Calculated properties

Q: What does HSE12 give for MnBr2Cl (Ama2)?
A: The largest local magnetic moment (spin contribution) is 4.163 μ_B.

Q: What does HSE give for AgCa2LiCl6 (R3) (under 0.5 GPa pressure)?
A: The calculated band gap is 5.30 eV.

Task: estimate the HSE result for Ta2HgO6 (P42/mnm) (remark: doubtful).
Answer: harmonic mean of the directional hole effective masses 1.393 m0

Q: What does PET-MAD-S 1.6 (machine-learned potential) give for La2HfRh4Si3 (P-4m2)?
A: The lowest zone-center optical phonon frequency (negative if imaginary) is 57.39 cm-1.